Computed values

With DD-PBE0 on HSE06 geometries, we obtain for Sb on Al's site in alpha-Al2O3 in R-3c (charge -3, spin 1/2, about C1 symmetry) (remark: this charge is never the stable one) a spin population summed over all Al atoms of 0.13 electrons, a spin population summed over all O atoms of 0.45 electrons and a spin population summed over all Sb atoms of 0.42 electrons.